zinc-blende GaAs [F-43m], -0.8% biaxial strain in the (001) plane / PBE / strain energy per atom: 1.151 meV atom⁻¹ / average in-plane normal stress (+ tensile, − compressive): -0.878 GPa
VGe3 [Pm-3n], [111] axis strained uniaxially by +1.5% / CHGNet 0.3.0 (machine-learned potential) / volume per atom: 16 Å³/atom